First-principles data

According to rev-vdW-DF2, atomic hydrogen on the cobalt/silicon-terminated (100) face of CoSi precovered with silicon at 16.2 atoms/nm² (cell cross-section 1.17 nm^2) (remark: the surface itself rearranges; the layer rearranges into a lower form than its reference; the layer is metastable) has a shortest bond from adsorbate H to surface Si of 1.50 Å.